First-principles data

[GGA-PBEsol] Sc2Y3B3N8 in Pm (remark: doubtful): harmonic mean of the directional hole effective masses = 1.258 m_0
[GGA-PBEsol] trigonal MgZn2O3 in P3m1: harmonic mean of the directional hole effective masses = 0.798 m_0
[SCAN] Hf3TiO8 in Amm2, on the lattice of Hf3ZrO8 (remark: doubtful): harmonic mean of the directional hole effective masses = 1.561 m_0
[PBE+D3(BJ)] Ga8Se7S in P3m1, at 1.5 GPa: harmonic mean of the directional hole effective masses = 0.201 m_0
[DFT-LDA] LiBeAs in P4/nmm: harmonic mean of the directional hole effective masses = 0.286 m_0
[PBEsol+D3] hexagonal zinc(II) fluoride in P6_222: harmonic mean of the directional hole effective masses = 2.116 m_0
[PBE+D4] orthorhombic diantimony trioxide in Fdd2: harmonic mean of the directional hole effective masses = 1.087 m_0
[rVV10] monoclinic GePS3 in Pc (remark: doubtful): harmonic mean of the directional hole effective masses = 1.555 m_0
[GGA-PBEsol] rhombohedral MgB2ZrO6 in R-3, ε_biax = -2.25% in the (0001) plane, all other strains zero (remark: doubtful): harmonic mean of the directional hole effective masses = 2.362 m_0
[GGA-PBEsol] trigonal lanthanum oxyselenide in P-3m1, uniaxial strain ∥ [0001]: +2%: harmonic mean of the directional hole effective masses = 0.887 m_0, E(ε) − E(0) = 3.129 meV per atom, uniaxial stress (+ tensile, − compressive) = 2.527 GPa
[SCAN] InScGaAlS6 in R3 (remark: doubtful): harmonic mean of the directional hole effective masses = 0.982 m_0
[GFN1-xTB (tight binding)] trigonal B2NP in P3m1: harmonic mean of the directional hole effective masses = 0.366 m_0, G_VRH = 174.3 GPa, VRH-averaged elastic modulus E = 412.7 GPa, elastic stiffness coefficient c11 = 435.3 GPa, elastic stiffness coefficient c12 = 85.15 GPa
[GGA-PBEsol] orthorhombic InAl2P2As in Imm2: harmonic mean of the directional hole effective masses = 0.247 m_0
[optB88-vdW] trigonal AgCuBr2 in P3m1, under biaxial strain of +0.5% in the (0001) plane: harmonic mean of the directional hole effective masses = 0.695 m_0
[r²SCAN] tetragonal Sr2PbTiO6 in P4/mmm (remark: doubtful): harmonic mean of the directional hole effective masses = 0.533 m_0
[DFT-LDA] tetragonal SrAu2S4 in I4_1/a: harmonic mean of the directional hole effective masses = 1.638 m_0
[GLLB-SC] monoclinic CdHg5Te6 in C2: harmonic mean of the directional hole effective masses = 0.859 m_0
[RPBE+D3] orthorhombic SnGeN2 in Ima2, under biaxial strain of +1% in the (001) plane: harmonic mean of the directional hole effective masses = 0.651 m_0
[GGA-PBE] W2MoS6, nanosheet, uniaxial strain εxx = +2.4%, x ∥ shortest lattice vector (remark: doubtful): harmonic mean of the directional hole effective masses = 2.534 m_0
[r²SCAN] tetragonal tungstic oxide in P-42_1m (remark: doubtful): harmonic mean of the directional hole effective masses = 1.648 m_0
[WC] trigonal YInAlN3 in P3m1: harmonic mean of the directional hole effective masses = 0.717 m_0
[GGA-PBE] trigonal Zn4S3Se in P3m1, uniaxial strain ∥ [0001]: +1%: harmonic mean of the directional hole effective masses = 0.382 m_0
[GLLB-SC] monoclinic ScGa2AlSe6 in Cm, under 3 GPa: harmonic mean of the directional hole effective masses = 0.519 m_0
[r²SCAN] trigonal lanthanum lutetium oxide in P3m1: harmonic mean of the directional hole effective masses = 1.253 m_0
[optB88-vdW] trigonal Zr2S3Se in P3m1, with the lattice vectors of Sn2S3Se: harmonic mean of the directional hole effective masses = 0.321 m_0
[DFT-LDA] trigonal titanium(IV) oxide in P3_121, +1% strain along [0001], no Poisson relaxation (remark: doubtful): harmonic mean of the directional hole effective masses = 1.612 m_0; vs expt.: unstrained TiO2 (anatase, I41/amd): hole mass = 0.8 m_e (298 K)
[r²SCAN] monoclinic Cd4HfSnO8 in P2/m (remark: doubtful): harmonic mean of the directional hole effective masses = 1.498 m_0
[revTPSS] GeBiSbS4 in R3m (remark: doubtful: the gap is so narrow that the bands may be inverted): harmonic mean of the directional hole effective masses = 0.458 m_0
[GGA-PBEsol] tetragonal TiSi5N8 in I-4 (remark: doubtful): harmonic mean of the directional hole effective masses = 1.552 m_0
[PBE+D3(BJ)] orthorhombic antimony tritelluride in Pnma, uniaxial strain ∥ [001]: +1.2% (remark: doubtful): harmonic mean of the directional hole effective masses = 2.852 m_0; vs expt.: unstrained Sb2Te3 (R-3m): hole mass = 0.34 m_e (300 K)
[rev-vdW-DF2] trigonal CdGe2I6 in P-3m1: harmonic mean of the directional hole effective masses = 1.155 m_0
[GGA-PBEsol] rhombohedral Sc3Al2N5 in R-3m, under +4.5% shear between [1-100] and [0001] (remark: doubtful: the gap is so narrow that the bands may be inverted): harmonic mean of the directional hole effective masses = 0.446 m_0